First-principles data

3C-SiC (F-43m) with Te on 6.25% of the C sites (3.0×10²¹ cm⁻³), periodic array of neutral dopants, at the undoped r2SCAN lattice, no spin-orbit coupling by TASK on r²SCAN geometries (remark: not checked against measurements) → mean energy of the Te p level in the valence band (above the valence band edge) -0.96 eV, bottom of the Te p level in the valence band (above the valence band edge) -1.55 eV, top of the Te p level in the valence band (above the valence band edge) -0.35 eV, filling of the Te p level in the valence band 100 %, share on Te of the Te p level in the valence band 29 %